Simulation summary

NbSi₂ (P6₂22), dissolved Ga, chemical-potential range limited by precipitation of the pure elements or by vacancies forming spontaneously, without other compounds as competing phases by DFT-r2SCAN (remark: this method missed its lab check) → Nb-rich equilibrium activation enthalpy of diffusion via V_Si, with its most stable site as the zero of energy 2.33 eV, activation energy for Si-vacancy-mediated diffusion at equilibrium under Si-rich conditions, referenced to the most stable site 3.13 eV
TiSi (Pnma), dissolved La, chemical-potential range limited by precipitation of the pure elements or by vacancies forming spontaneously, without other compounds as competing phases by PBEsol on r2SCAN geometries (remark: the same calculation in r2SCAN missed its lab check; this route is in doubt) → Ti-rich equilibrium activation enthalpy of diffusion via V_Si, with its most stable site as the zero of energy 2.25 eV, activation energy for Si-vacancy-mediated diffusion at equilibrium under Si-rich conditions, referenced to the most stable site 7.38 eV
ZrSi2 (Cmcm), dissolved Ca, rich limits set by the pure elements or spontaneous vacancies, ignoring other compounds by DFT-r2SCAN (remark: this method missed its lab check) → Zr-rich equilibrium activation enthalpy of diffusion via V_Si, with its most stable site as the zero of energy 0.80 eV, activation energy for Si-vacancy-mediated diffusion at equilibrium under Si-rich conditions, referenced to the most stable site 3.92 eV
RuSi (Pm-3m), dissolved In, chemical-potential range limited by precipitation of the pure elements or by vacancies forming spontaneously, without other compounds as competing phases by RPBE on r2SCAN geometries (remark: the same calculation in r2SCAN missed its lab check) → Ru-rich equilibrium activation enthalpy of diffusion via V_Si, with its most stable site as the zero of energy 1.92 eV, activation energy for Si-vacancy-mediated diffusion at equilibrium under Si-rich conditions, referenced to the most stable site 2.39 eV
IrSi (Pnma), dissolved Na, rich limits set by the pure elements or spontaneous vacancies, ignoring other compounds by PBEsol on r2SCAN geometries (remark: the same calculation in r2SCAN missed its lab check; may not be converged with the cell's size; this route is in doubt) → Ir-rich equilibrium activation enthalpy of diffusion via V_Si, with its most stable site as the zero of energy 3.07 eV, activation energy for Si-vacancy-mediated diffusion at equilibrium under Si-rich conditions, referenced to the most stable site 7.38 eV
RhSi (Pnma), dissolved Mg, chemical-potential range limited by precipitation of the pure elements or by vacancies forming spontaneously, without other compounds as competing phases by RPBE on r2SCAN geometries (remark: the same calculation in r2SCAN missed its lab check) → Rh-rich equilibrium activation enthalpy of diffusion via V_Si, with its most stable site as the zero of energy 1.93 eV, activation energy for Si-vacancy-mediated diffusion at equilibrium under Si-rich conditions, referenced to the most stable site 4.52 eV
NiSi (Pnma), dissolved Ir, chemical-potential range limited by precipitation of the pure elements or by vacancies forming spontaneously, without other compounds as competing phases by DFT-r2SCAN (remark: this method missed its lab check; this route is in doubt) → Ni-rich equilibrium activation enthalpy of diffusion via V_Si, with its most stable site as the zero of energy 3.02 eV, activation energy for Si-vacancy-mediated diffusion at equilibrium under Si-rich conditions, referenced to the most stable site 5.86 eV